Compound; Case; Method; Average Z*_Born(Al) for directions perpendicular to c [e]; Mean Born dynamical charge of Al along [0001] or [001] (c axis) [e]; Average Z*_Born(Sc) for directions perpendicular to c [e]; Mean Born dynamical charge of Sc along [0001] or [001] (c axis) [e]; Average Z*_Born(Hf) for directions perpendicular to c [e]; Mean Born dynamical charge of Hf along [0001] or [001] (c axis) [e]
wurtzite Al0.67Sc0.33N with Hf on 12.5% of the cation sites and compensating vacancies on 4.17% of the cation sites; stress-free, one quasi-random Al24Sc16Hf6N48 cell; r²SCAN+rVV10; 2.71; 2.83; 3.06; 3.51; 3.68; 4.47